* D0a MoNi3: PBE bulk modulus B_0 231 GPa